Calculated properties

With r2SCAN+rVV10, we obtain for bis(ethylcyclopentadienyl)ruthenium adsorbed on a full inhibitor layer of benzaldehyde (bound by benzaldehyde → C7H5O* + ½ H2; 2.5 per nm²), less one molecule per cell, on clean Ru(0001) surface (1.57 nm² cell) a shortest distance from the molecule's H to the surface's Ru of 2.86 Å, a Δz of the precursor's Ru from the undisturbed layer's top heavy atom, positive above it of 2.9 Å and a Bader charge of the adsorbate of -0.02 e.